First-principles data

## MgCdZn4Se2Te4 (space group C222)
PBEsol results
atomic volume: 27.7 Å³/atom